Simulation summary

triclinic La2Ru2Ga3 (P-1) was studied in DFT-r2SCAN, where its lightness (L*) equals 78, its color coordinate a* equals 1, its CIE b* equals 2 and its chroma C* equals 2.
tetragonal Mg4IrGa (I4/mcm) was studied in DFT-r2SCAN, where its lightness (L*) equals 85, its color coordinate a* equals -3, its CIE b* equals 14 and its chroma C* equals 14.
orthorhombic Sn2TeSe3 (Pmn21) was studied in r2SCAN+rVV10, where its lightness (L*) equals 67, its color coordinate a* equals 1, its CIE b* equals 6 and its chroma C* equals 6.
Within DFT-r2SCAN, Cu2HfSn (P63/mmc) is found to have a lightness (L*) of 78, a color coordinate a* of 0.00, a CIE b* of -3 and a chroma C* of 3.
Within DFT-r2SCAN, CeRu2B2 (Fddd) is found to have a lightness (L*) of 77, a color coordinate a* of 1, a CIE b* of 0.00 and a chroma C* of 1.
rhombohedral Mg2PdCu2 (R-3m) was studied in DFT-r2SCAN, where its lightness (L*) equals 85, its color coordinate a* equals 2, its CIE b* equals 14 and its chroma C* equals 14.
tetragonal AgMgSe2 (P4/mmm) was studied in DFT-r2SCAN, where its lightness (L*) equals 67, its color coordinate a* equals -3, its CIE b* equals 61 and its chroma C* equals 62.
orthorhombic Mg5Au2Bi2 (Cmce) was studied in DFT-r2SCAN, where its lightness (L*) equals 87, its color coordinate a* equals -2, its CIE b* equals 0.00 and its chroma C* equals 2.